{"formula": "unimolecular decomposition of ZrClBr₃(g) to ZrBr₃(g) and Cl(g)", "xc": "B2GP-PLYP-D3(BJ)//ωB97X-D3(BJ)", "remark": "not checked against measurements", "BDE at 0 K [eV]": 4.94}